DFT results

Task: estimate the DFT (PBEsol) result for tetragonal diindium pentatelluride (I4/m) (uniaxial strain ∥ [001]: +2.25%, transverse dimensions constant).
Answer: E(ε) − E(0) 2.701 meV/atom and uniaxial stress (+ tensile, − compressive) 1.145 GPa

Q: What does DFT (PBEsol) give for In4AlSb5 (Imm2) (+1.12% shear strain between [100] and [001])?
A: The E(ε) − E(0) is 0.343 meV/atom and the tangential stress is 0.301 GPa.

Q: What does PBE+D3(BJ) give for matlockite-type bismuth chloride oxide (+4.5% [110] uniaxial strain)?
A: The E(ε) − E(0) is 13.95 meV/atom and the uniaxial stress (+ tensile, − compressive) is 5.271 GPa.

Q: What does PET-OMat-S (machine-learned potential) give for rhombohedral ordered In$_{0.8}$Ga$_{0.2}$As$_{0.4}$Sb$_{0.6}$ (R3m) (+1% isotropic strain within the (001) plane)?
A: The E(ε) − E(0) is 1.735 meV/atom and the avg. in-plane stress (+ = tension) is 0.876 GPa.

Q: What does PET-MAD-S 1.6 (machine-learned potential) give for β-tin-type indium(III) antimonide (I$\bar{4}$m2) (+0.8% isotropic strain within the (001) plane)?
A: The E(ε) − E(0) is 1.156 meV/atom and the avg. in-plane stress (+ = tension) is 0.831 GPa.

Q: What does SevenNet-0 (machine-learned potential) give for monoclinic ordered W$_{0.6}$Mo$_{0.4}$C (Cm) (+1.5% isotropic strain within the (100) plane)?
A: The E(ε) − E(0) is 7.726 meV/atom and the avg. in-plane stress (+ = tension) is 7.676 GPa.

Task: estimate the PET-OMat-S (machine-learned potential) result for tetragonal ZrNbCN (P4/mmm) (+1% isotropic strain within the (001) plane).
Answer: E(ε) − E(0) 4.235 meV/atom and avg. in-plane stress (+ = tension) 5.599 GPa

Q: What does DFT (PBE) give for tetragonal Mg$_{2}$HgSeTe$_{2}$ (I$\bar{4}$m2) (+2.4% isotropic strain within the (001) plane)?
A: The E(ε) − E(0) is 4.037 meV/atom and the avg. in-plane stress (+ = tension) is 0.840 GPa.